First-principles data

We ran hybrid DFT (HSE06) on cubic perovskite SrSiO3 and found that its net magnetic moment μ is 0.00 Bohr magnetons per atom. We ran DFT (r2SCAN) on YGeB [I4_1md] and found that its net magnetic moment μ is 0.00 Bohr magnetons per atom. We ran r²SCAN+rVV10 on Ra2CaBr6 [P-62m] and found that its net magnetic moment μ is 0.00 Bohr magnetons per atom. When Th3Ge3BH2 [P-62m] is calculated with DFT (r2SCAN), the net magnetic moment μ is 0.00 Bohr magnetons per atom. When RbVTeO6 [C2] is calculated with DFT (r2SCAN), the net magnetic moment μ is 0.00 Bohr magnetons per atom. When SrAgPb [P-6m2] is calculated with DFT (r2SCAN), the net magnetic moment μ is 0.00 Bohr magnetons per atom. When Li6SrSi4 [R-3c] is calculated with DFT (r2SCAN), the net magnetic moment μ is 0.00 Bohr magnetons per atom. When Pb2Ta3S6 [P-3m1] is calculated with vdW-DF-cx, the net magnetic moment μ is 0.00 Bohr magnetons per atom. We ran DFT (r2SCAN) on CsWO3(OH) [P2_1/c] and found that its net magnetic moment μ is 0.00 Bohr magnetons per atom. When CsRbCu2Se2 [P21/m] is calculated with r²SCAN+rVV10, the net magnetic moment μ is 0.00 Bohr magnetons per atom. When Sr3Ru(CN)4 [P-1] is calculated with r²SCAN+rVV10, the net magnetic moment μ is 0.00 Bohr magnetons per atom. We ran DFT (r2SCAN) on YPaPt4 [Cmcm] and found that its net magnetic moment μ is 0.00 Bohr magnetons per atom.